Hartree-Fock gives C₁₆H₂₈CuN₂O₂ [#15] (-2.25% biaxial strain in the (100) plane, other dimensions held) a largest single-site spin moment (m_max) of 0.930 μ_B. SevenNet-l3i5 (machine-learned potential) predicts that Ti6AgSe8 [R-3] (remark: without LO-TO splitting) has a highest-frequency Γ mode without LO–TO splitting of 267 cm⁻¹.